r²SCAN+U predicts that Pb2FePuO8 [Cmmm] has a max. atomic-sphere spin moment m$_{s}$ of 4.02 μ_B.